Simulation summary

orthorhombic CuPt₃ (space group Pmmm, #47), under an applied pressure of 7.5 GPa | PBE | lattice parameter a 2.740 Å | b 3.862 Å | c-axis lattice parameter 5.439 Å | density 18.72 g/cm^3 | mean nearest-neighbor separation 2.682 Å | distance from copper to the closest atom in its first coordination shell 2.713 Å
Mn2InP3 (space group P-6m2), at 9 GPa | PBEsol | lattice parameter a 3.580 Å | c-axis lattice parameter 7.497 Å | density 6.337 g/cm^3 | mean nearest-neighbor separation 2.276 Å | In-site bond length averaged over the 8 nearest neighbours 2.732 Å